Q: What does r²SCAN give for PtCu6Zn (space group P4/mmm)?
A: The Cu–Cu nearest-neighbor distance is 2.54 Å, the shortest Cu–Zn bond length is 2.56 Å and the shortest Pt–Cu bond length is 2.59 Å.

Task: estimate the r²SCAN result for Ni5Al3 (space group Pbam).
Answer: shortest Ni–Al bond length 2.38 Å

Task: estimate the r²SCAN+rVV10 result for C8H12Br2Se (space group C2/c).
Answer: shortest C–H bond length 1.09 Å, shortest C–Se bond length 1.98 Å and shortest C–Br bond length 2.03 Å

Q: What does r²SCAN+U+rVV10 give for CoHPO3·H2O (space group Pca21)?
A: The shortest H–O bond length is 0.98 Å, the shortest H–P bond length is 1.40 Å, the shortest P–O bond length is 1.52 Å and the shortest Co–O bond length is 2.06 Å.

Task: estimate the r²SCAN result for Li2PtGa2 (space group R-3m).
Answer: Li–Li nearest-neighbor distance 2.60 Å and shortest Pt–Ga bond length 2.60 Å

Task: estimate the r²SCAN+rVV10 result for PrGdH2Br4 (space group P-6m2).
Answer: shortest Gd–H bond length 2.28 Å, shortest Pr–H bond length 2.28 Å, shortest Gd–Br bond length 2.96 Å and shortest Pr–Br bond length 3.02 Å

Q: What does r²SCAN+rVV10 give for La8As5P (space group I-4)?
A: The shortest La–P bond length is 2.96 Å and the shortest La–As bond length is 3.02 Å.

Task: estimate the r²SCAN+rVV10 result for TlCuNpSe3 (space group Cmcm).
Answer: shortest Cu–Se bond length 2.42 Å, shortest Np–Se bond length 2.81 Å and shortest Tl–Se bond length 3.31 Å

Task: estimate the r²SCAN+rVV10 result for Tl2Ho2USe6 (space group C2/m).
Answer: shortest Ho–Se bond length 2.84 Å, shortest U–Se bond length 2.84 Å and shortest Tl–Se bond length 3.28 Å

Task: estimate the r²SCAN result for Sr2Cu3AuAl4 (space group P-4m2).
Answer: shortest Au–Al bond length 2.54 Å, shortest Cu–Al bond length 2.54 Å and shortest Sr–Cu bond length 3.32 Å

Q: What does r²SCAN+U give for Cs5PuO6 (space group C2/m)?
A: The shortest Pu–O bond length is 2.02 Å and the shortest Cs–O bond length is 2.90 Å.

Task: estimate the r²SCAN result for Zn2Ga3Sn (space group Cmcm).
Answer: shortest Zn–Ga bond length 2.68 Å, Zn–Zn nearest-neighbor distance 2.68 Å, Ga–Ga nearest-neighbor distance 2.71 Å and shortest Ga–Sn bond length 2.84 Å

Q: What does r²SCAN+rVV10 give for FrGdTe4 (space group P4/nbm)?
A: The Te–Te nearest-neighbor distance is 2.80 Å, the shortest Gd–Te bond length is 3.22 Å and the shortest Fr–Te bond length is 3.97 Å.

Q: What does r²SCAN give for Y5NbRu6 (space group Immm)?
A: The shortest Nb–Ru bond length is 2.73 Å and the shortest Y–Ru bond length is 2.83 Å.

Q: What does r²SCAN+rVV10 give for Ag4Sn2Se5 (space group R-3m)?
A: The shortest Ag–Se bond length is 2.53 Å and the shortest Sn–Se bond length is 2.92 Å.

Q: What does r²SCAN give for Ta2Co3Au2 (space group R-3m)?
A: The shortest Ta–Co bond length is 2.45 Å and the shortest Co–Au bond length is 2.60 Å.

Q: What does r²SCAN+U give for Mg30AlTiO32 (space group P4/mmm)?
A: The shortest Al–O bond length is 1.87 Å, the shortest Mg–O bond length is 1.98 Å and the shortest Ti–O bond length is 2.23 Å.

Q: What does r²SCAN+rVV10 give for TlSrScCl6 (space group P-31c)?
A: The shortest Sc–Cl bond length is 2.50 Å, the shortest Sr–Cl bond length is 2.88 Å and the shortest Tl–Cl bond length is 3.15 Å.

Q: What does r²SCAN give for MgPdAuSn (space group F-43m)?
A: The shortest Au–Sn bond length is 2.85 Å and the shortest Mg–Pd bond length is 2.85 Å.

Q: What does r²SCAN+rVV10 give for Ba2CdO2Br2 (space group C2/m)?
A: The shortest Cd–O bond length is 2.03 Å, the shortest Ba–O bond length is 2.54 Å and the shortest Cd–Br bond length is 3.19 Å.

Task: estimate the r²SCAN result for SrAg2GaGe (space group I4mm).
Answer: shortest Ga–Ge bond length 2.48 Å, shortest Ag–Ga bond length 2.66 Å and shortest Sr–Ge bond length 3.42 Å

Q: What does r²SCAN give for Zr6RuIn2 (space group P-62m)?
A: The shortest Zr–Ru bond length is 2.66 Å and the shortest Zr–In bond length is 3.05 Å.

Q: What does r²SCAN give for CrMnP2 (space group P21/m)?
A: The shortest Cr–P bond length is 2.39 Å and the shortest Mn–P bond length is 2.42 Å.

Task: estimate the r²SCAN+rVV10 result for Cd2PtI8 (space group C2/m).
Answer: shortest Pt–I bond length 2.69 Å and shortest Cd–I bond length 2.74 Å

Q: What does r²SCAN give for Cs3KCa2F9 (space group P-3m1)?
A: The shortest Ca–F bond length is 2.23 Å, the shortest K–F bond length is 2.53 Å and the shortest Cs–F bond length is 3.27 Å.

Q: What does r²SCAN+rVV10 give for C3H10Mn2N2Se2 (space group Cmc21)?
A: The shortest N–H bond length is 1.02 Å, the shortest H–C bond length is 1.09 Å, the shortest N–Mn bond length is 2.17 Å and the shortest Mn–Se bond length is 2.48 Å.

Q: What does r²SCAN give for Zr2Co2Sn (space group P4/mbm)?
A: The Co–Co nearest-neighbor distance is 2.39 Å, the shortest Zr–Co bond length is 2.70 Å and the shortest Co–Sn bond length is 2.86 Å.

Task: estimate the r²SCAN+rVV10 result for Ba4AgGa (space group P4/mmm).
Answer: shortest Ba–Ga bond length 3.46 Å and shortest Ba–Ag bond length 3.49 Å

Q: What does r²SCAN+rVV10 give for AgSbSe2 (space group Pnma)?
A: The shortest Sb–Se bond length is 2.59 Å and the shortest Ag–Se bond length is 2.62 Å.

Task: estimate the r²SCAN+U result for MgMn6Nb4O18 (space group P3).
Answer: shortest Nb–O bond length 1.84 Å, shortest Mn–O bond length 1.86 Å and shortest Mg–O bond length 2.01 Å

Task: estimate the r²SCAN+U result for Sr2MnF6 (space group P42/mnm).
Answer: shortest Mn–F bond length 2.13 Å and shortest Sr–F bond length 2.39 Å

Task: estimate the r²SCAN result for ZrTi3In3 (space group P63/m).
Answer: shortest Ti–In bond length 2.81 Å and shortest Zr–In bond length 3.02 Å